Computed values

r2SCAN+D4+SOC predicts that a neutral Se-site vacancy (site 3 of 3) in a sheet of In2Ga2Se3Te (32 atoms per supercell, pure elements as reference) (remark: doubtful: it includes the strain energy of another functional's geometry) has a formation energy of 2.41 eV.
rev-vdW-DF2 gives neutral antisite Y on the Sc sublattice in YScB4 (P6/mmm, No. 191) (24 atoms per supercell, pure elements as reference) (remark: doubtful: it includes the strain energy of another functional's geometry) a formation energy of 0.94 eV.